Calculated properties

crystal; space group; system; method; remark; result
VSi2; P6222; P on Si's site; PBEsol + defect scattering theory; "not checked against measurements; only the initial slope, as a whole at.% may add far less"; orientationally averaged specific residual resistivity (dilute limit) 6.10 μΩ cm per at.%
interstitial C near the interface of SiO2 on 4H-SiC(11-20); -; 0.8 Å into the amorphous SiO2 from interface 1, bonded to 1 C + 1 O at charge +2, bonded to 1 C + 1 O + 1 Si at charge 0; hybrid DFT (HSE06); "one site in one model; shallow levels aren't counted"; "thermodynamically stable charge state with EF at the 4H-SiC valence band maximum 2 e; stable charge state at the CBM of 4H-SiC 0.00 e"
gas-phase dipolar dissociation e⁻ + SnH2(PH3) → SnH2⁻ + PH3⁺ + e⁻; -; -; B2GP-PLYP-D3(BJ)//ωB97X-D3(BJ); not checked against measurements; thermochemical threshold Eth(0 K) 9.25 eV
reaction Me-amd* → CH3NC(CH2)NCH3* + H* on Si-terminated NiSi2(111); -; Me-amd: N,N'-dimethylacetamidinate; rev-vdW-DF2; not checked against measurements; reaction energy E_rxn, non-interacting separate adsorbates 0.20 eV
CuAu-I ordered In0.5Ga0.5As; P-4m2; Ga vacancy adjacent to an As vacancy, In and Ga in alternate (001) planes (the real alloy is mostly random), charge 0, atom: In with 3 As at 2.58 to 2.59 Å, 3.1 Å from the defect; HSE06 ΔSCF on r2SCAN geometries; "such values missed their lab check, which had only other elements; one k-point can split like atoms by about 0.3 eV"; In 3d core-level shift relative to the perfect crystal 0.72 eV
SnO2 (space group P42/mnm) with 3.12% of the Sn atoms replaced by Sb (8.6×10²⁰ cm⁻³); -; neutral dopants in a periodic supercell, undoped r2SCAN lattice parameters, without SOC; TASK on r2SCAN geometries; not checked against measurements; "Fermi velocity relative to that of the undoped band, corrected for supercell zone folding 0.99; spectral weight of the unfolded band at the Fermi surface 91 %; fraction of the band's weight on antimony at the Fermi surface 8.1 %; projected weight of the undoped band on the atom to be replaced, at the Fermi surface 1.7 %"
N(CH3)2* → CH3NCH2* + H* on Mo(110); -; -; r2SCAN+rVV10//rev-vdW-DF2; not checked against measurements; reaction energy E_rxn, non-interacting separate adsorbates -0.91 eV
Si3N4 on the polar faces of Al0.25Ga0.75N; -; "Si atom (bonded to 4 N at 1.72 to 1.84 Å; 1.3 Å into the amorphous Si3N4 from the interface at the N face (000-1) of Al0.25Ga0.75N) in a stack"; HSE06 ΔSCF; "atoms' shifts narrowly missed their lab check; one small model of the interface; the frozen core made Si's shifts 12% too large in test molecules"; ΔEB(Si 2p) referenced to the average line position inside the a-Si3N4 layer 0.30 eV
hydroxylated monoclinic HfO2(-111), with 2.3 terminal OH and 2.3 bridging OH per nm²; -; "surface O atom (bonded to 2 Hf, and to Hf of the adsorbate; 0.7 Å below the adsorbate-free surface's top heavy atom) beside the adsorbed product of the step (O)2Hf(C5H5)(NMe2)* + H2O → (O)2Hf(C5H5)(OH)* + HNMe2 (earlier: HfCp(NMe2)3 binds at O-H and loses NMe2 as HNMe2, then the grafted group loses NMe2 as HNMe2 to another O-H), coverage 0.76 per nm²"; PBEsol ΔSCF on r2SCAN+rVV10 geometries; "its lab check passed, but had no case like this; the product may have lower forms"; "O 1s core-electron binding energy (CEBE) from the adsorbate-free substrate's vacuum level on a scale anchored to one measured line 535.26 eV; XPS chemical shift of O 1s from the substrate component -0.09 eV"
(0001)-oriented wurtzite GaN between short-circuited tantalum-terminated TaN(111) electrodes; -; B1-phase TaN strained in plane to the film's lattice parameters, 8 cation layers in the film, monodomain; LDA on r2SCAN+rVV10 geometries; "the same calculation in r2SCAN+rVV10 missed its lab check; an interface reacted; a band edge is near the Fermi level in r2SCAN+rVV10, so carriers may spill into the film; includes any change in the interface's bonding"; Φn(P away from electrode) − Φn(P toward electrode) 0.48 eV
zinc-blende InP; F-43m; Mo on In's site, in the growth that favours it most, with chemical potentials relative to the elements of -0.74 eV for Mo and 0 eV for In; r2SCAN+rVV10 with HSE06 band edges; not checked against measurements; "formation energy at the VBM for charge state +3 2.40 eV; formation energy at the VBM for charge state +1 1.78 eV; formation energy at the VBM for charge state 0 2.84 eV; formation energy at the VBM for charge state -1 4.25 eV; midgap formation energy 2.49 eV"
CsTe2O6; Fd-3m; relaxed using the r2SCAN functional; r2SCAN+SOC; its Fermi surface is small, so slight doping could change this greatly; "ballistic conductance per unit area across the (001) plane 0.0443 ×10¹⁵ S/m²; ballistic conductance per unit area across the (110) plane 0.0485 ×10¹⁵ S/m²; ballistic conductance per unit area across the (111) plane 0.0500 ×10¹⁵ S/m²"